Calculated properties

1. hcp iron in #194: SevenNet-0 (machine-learned potential) (remark: without LO-TO splitting) highest zone-center phonon 218 cm⁻¹
2. Sc2In2GaN5 in #8: r²SCAN+SOC computed band gap 2.1 eV
3. TiV2NbO8 in #65: r2SCAN meta-GGA lattice constant a 6.522 Å, lattice constant b 6.548 Å, lattice constant c 5.919 Å, density 4.870 g/cm³, mean distance to the nearest neighbour 1.953 Å
4. Co3Fe in #221: DFT (PBEsol) (remark: without LO-TO splitting) highest zone-center phonon 309 cm⁻¹